According to r²SCAN+rVV10, Ni incorporated on the Ir sublattice in GaIr3La2 in R-3m, No. 166 (substitution level 1/12) has a density of states N(E) averaged over approximately EF ± 0.4 eV of 0.521 states/eV per atom.

At the SOGGA level, Al2Ti3Hf in P-3m1, No. 164 shows a density of states N(E) averaged over approximately EF ± 0.4 eV of 0.980 states/eV per atom, an arithmetic mean of the Voigt and Reuss shear moduli of 73.32 GPa, a Hill-averaged Young's modulus of 183.3 GPa, a single-crystal elastic constant C11 of 228.4 GPa, a single-crystal elastic constant C12 of 97.96 GPa and a single-crystal elastic constant C13 of 56.73 GPa.

At the DFT-r2SCAN level, a neutral Au vacancy (4-fold site) in Au4GeP10 in R3m (30-atom cell) shows a density of states N(E) averaged over approximately EF ± 0.4 eV of 0.180 states/eV per atom.

At the OFR2 level, a neutral Rh-on-Pd antisite (next to 6 Pd and 6 Rh) in Rh2Pd7 in P-31m (27-atom cell) shows a density of states N(E) averaged over approximately EF ± 0.4 eV of 1.741 states/eV per atom.